Computed values

According to PET-OMat-S (machine-learned potential), Sn2Se3 in C2/c (remark: without LO-TO splitting) has a highest Γ-point phonon frequency of 244 cm-1. At the HSE06+D3(BJ) level, C10H4N2S2 in P-1 (at 2 GPa) (remark: without LO-TO splitting) shows a highest Γ-point phonon frequency of 3258 cm-1. At the DFT (r2SCAN) level, the Pd-Au-Sn compound Pd2AuSn in P4/mmm (remark: without LO-TO splitting) shows a highest Γ-point phonon frequency of 170 cm-1. According to DFT (PBEsol), Cs2CoSeSF in Cm (remark: doubtful: it relaxed to a cell whose proportions differ from the given one's by over 8%; without LO-TO splitting) has a highest Γ-point phonon frequency of 316 cm-1. According to PET-MAD-S 1.6 (machine-learned potential), BaNbF6 (barium niobium fluoride) in Fm-3m (remark: without LO-TO splitting) has a highest Γ-point phonon frequency of 620 cm-1. According to PET-OMat-S (machine-learned potential), AgScS2 (silver scandium sulfide) in P3m1 (remark: without LO-TO splitting) has a highest Γ-point phonon frequency of 341 cm-1. At the vdW-DF-C09 level, ZnHgSSe in P3m1 (-1.5% biaxial strain in the (10-10) plane) (remark: without LO-TO splitting) shows a highest Γ-point phonon frequency of 323 cm-1. At the rVV10 level, CBr2Se4 in Pna21 (at 1 GPa) (remark: without LO-TO splitting) shows a highest Γ-point phonon frequency of 835 cm-1. According to EAM (force field), FeCoNi4 in P21/m (remark: without LO-TO splitting) has a highest Γ-point phonon frequency of 316 cm-1. At the DFT (PBEsol) level, NaLaRuH6 (sodium lanthanum ruthenium hydride) in F-43m (remark: without LO-TO splitting) shows a highest Γ-point phonon frequency of 1796 cm-1. At the DFT (PBEsol) level, Rb2HgSe2 (rubidium mercury selenide) in C2/m (remark: without LO-TO splitting) shows a highest Γ-point phonon frequency of 252 cm-1. According to rev-vdW-DF2, SnSe2 (tin selenide) in P-3m1 (on the lattice of SnS2) (remark: without LO-TO splitting) has a highest Γ-point phonon frequency of 257 cm-1. According to EAM (force field), L12 TiAl3 (-2% uniaxial strain along [110]) (remark: without LO-TO splitting) has a highest Γ-point phonon frequency of 413 cm-1. According to BEEF-vdW, YTlSeTe in P-6m2 (remark: without LO-TO splitting) has a highest Γ-point phonon frequency of 200 cm-1. At the DFT (r2SCAN) level, AuPt2CoGe2 (gold platinum cobalt germanide) in P-6m2 (remark: without LO-TO splitting) shows a highest Γ-point phonon frequency of 219 cm-1. At the DFT (PBEsol) level, NaZnCoH6 in P312 (remark: without LO-TO splitting) shows a highest Γ-point phonon frequency of 1915 cm-1.